Calculated properties

At the r2SCAN level, monoclinic Pd8PtIn2 (C2/m) shows a mean Bader charge on palladium atoms of -0.17 e, a mean Bader charge on platinum atoms of -0.27 e and a mean Bader charge on indium atoms of 0.81 e. At the r2SCAN level, orthorhombic MnFe14Co (Cmmm) shows an elastic stiffness constant C44 of 42.9 GPa, an elastic stiffness constant C55 of 114 GPa and an elastic stiffness constant C66 of 118 GPa. According to r2SCAN+rVV10, monoclinic Cs2Na2USe4 (C2/m) has a Cs 5p electron count per atom (filled states) of 6.0, a centre of gravity of the occupied Cs 5p states with respect to the top of the valence band of -8.79 eV, a U 6d electron count per atom (filled states) of 2.3, a U 5f electron count per atom (filled states) of 2.9, a centre of gravity of the occupied U 5f states with respect to the top of the valence band of -0.56 eV and a Se 4p electron count per atom (filled states) of 4.9. At the r2SCAN level, triclinic FeNi4Pt7 (P-1) shows a DOS at the Fermi level of 0.82 per eV per atom. At the r2SCAN level, orthorhombic MgIn8Ga2 (Cmmm) shows an In-5s N(EF) per eV per In atom of 0.12, an In-5p N(EF) per eV per In atom of 0.38, a Ga-4s N(EF) per eV per Ga atom of 0.12 and a Ga-4p N(EF) per eV per Ga atom of 0.33. According to r2SCAN+rVV10, monoclinic C11H12O3 (P2_1) has a mean Bader charge on carbon atoms of 0.27 e, a mean Bader charge on hydrogen atoms of 0.05 e and a mean Bader charge on oxygen atoms of -1.19 e. According to r2SCAN+rVV10, orthorhombic HgCd3As2Br2 (Pmma) has a ⟨V_Bader⟩(Hg) of 30.2 Å³, a ⟨V_Bader⟩(Cd) of 23.5 Å³, a ⟨V_Bader⟩(As) of 30.8 Å³ and a ⟨V_Bader⟩(Br) of 37.4 Å³. At the r2SCAN level, tetragonal VPd5As (P4/mmm) shows a d ln M/d ln V of 0.57 and a bulk modulus under hydrostatic loading of 168 GPa. At the r2SCAN level, Y8IrGa2 (C2/m) shows a ⟨V_Bader⟩(Y) of 22.1 Å³, a ⟨V_Bader⟩(Ir) of 43.1 Å³ and a ⟨V_Bader⟩(Ga) of 37.8 Å³. According to r2SCAN, tetragonal Sc5In2Sb (I4/mcm) has a cell volume per atom of 23.4 Å^3/atom. At the r2SCAN level, monoclinic Hf3ZnGa3 (C2/m) shows a ⟨V_Bader⟩(Hf) of 16.1 Å³, a ⟨V_Bader⟩(Zn) of 16.1 Å³ and a ⟨V_Bader⟩(Ga) of 19.8 Å³. According to r2SCAN+rVV10, monoclinic CrPSe4 (C2/m) has an intralayer electron effective mass of 0.49 m_e, a conduction-band density-of-states effective mass of 0.74 m_e, an effective density of states for electrons at T = 300 K of 1.6e+19 cm⁻³, an energy of the next same-spin conduction band above the lowest conduction band of 0.12 eV, a hole effective mass of 1.2 m_e and an in-plane hole effective mass of 0.82 m_e.